ωB97X-D3(BJ) gives the gas-phase reaction Hf(CH3)2Cp2 + cyclo[CH2SiH2CH2SiH2] → Hf(CH2SiH2CH2SiH2CH3)(CH3)Cp2 (second reactant: a molecular model of a carbosilane ring of two Si; surface modeled: a low-k organosilicate) a Hirshfeld (stockholder) charge of hafnium in the product of 0.54 e and a q(Si) at the reaction center of the product molecule (Hirshfeld) of 0.33 e. ωB97X-D3(BJ) predicts that the gas-phase reaction HfI4 + Si(O)(OSiH3)2 → Hf(OSiI(OSiH3)2)I3 (second reactant: a molecular model of a silanone, which is an Si=O; surface modeled: silica) has a Hirshfeld (stockholder) charge of hafnium in the product of 0.55 e and a q(Si) at the reaction center of the product molecule (Hirshfeld) of 0.52 e. ωB97X-D3(BJ) gives the gas-phase insertion HfCl4 + SiF2 → Hf(SiClF2)Cl3 (remark: the bond is only partly broken in the product) a Hirshfeld (stockholder) charge of hafnium in the product of 0.54 e and a Hirshfeld (stockholder) charge of silicon in the product of 0.36 e.